Simulation summary

GGA-PBE predicts that AgFeNiAl (F-43m) (on the lattice of RuFeNiAl) has an electronic density of states near the Fermi level (within about 0.2 eV) of 0.741 states/eV per atom, a mean magnitude of the group velocity on the Fermi surface of 3.531 10⁵ m/s, a DOS spin polarization near E_F of -54.17 % and a max. atomic spin moment m_s of 2.765 μB.
GGA-PBEsol predicts that SnPbSe2 (P4/nmm) (remark: without LO-TO splitting) has a maximum zone-center phonon frequency (no LO-TO splitting) of 131 1/cm.